Within r2SCAN+rVV10, CsAg2I2Cl in Cmcm is found to have an average Bader volume of Cs of 39.4 Å3, an average Bader volume of Ag of 22.7 Å3, an average Bader volume of I of 48.5 Å3 and an average Bader volume of Cl of 29.0 Å3. Within r2SCAN, Ca3CuAu in C2/m is found to have an average Bader volume of Ca of 19.2 Å3, an average Bader volume of Cu of 33.1 Å3 and an average Bader volume of Au of 46.4 Å3. Within r2SCAN, FrY(BH4)4 in I41/a is found to have an average Bader volume of Fr of 45.7 Å3, an average Bader volume of Y of 13.6 Å3, an average Bader volume of B of 4.0 Å3 and an average Bader volume of H of 11.3 Å3. Within r2SCAN, Zr5Ru6Sb in Immm is found to have an average Bader volume of Zr of 12.9 Å3, an average Bader volume of Ru of 20.4 Å3 and an average Bader volume of Sb of 19.1 Å3. AgIrS2 in P63/mmc was studied in r2SCAN, where its average Bader volume of Ag equals 25.3 Å3, its average Bader volume of Ir equals 15.7 Å3 and its average Bader volume of S equals 18.7 Å3. Fr2MgSn in Cmcm was studied in r2SCAN, where its average Bader volume of Fr equals 51.2 Å3, its average Bader volume of Mg equals 20.8 Å3 and its average Bader volume of Sn equals 77.1 Å3. Mg2Ag6Ga3 in P-1 was studied in r2SCAN, where its average Bader volume of Mg equals 6.7 Å3, its average Bader volume of Ag equals 20.9 Å3 and its average Bader volume of Ga equals 18.4 Å3. ThRuGa2 in P21/m was studied in r2SCAN, where its average Bader volume of Th equals 22.1 Å3, its average Bader volume of Ru equals 20.3 Å3 and its average Bader volume of Ga equals 17.2 Å3.